Simulation summary

Y₂ScZrBi₄ [P2/m] | r²SCAN+rVV10 | ε_2^inter(3 eV) 14 | ε_2^inter(5 eV) 9.0
MgAg₆Al₆ [P6/mmm] | r²SCAN | ε_2^inter(3 eV) 12 | ε_2^inter(5 eV) 3.2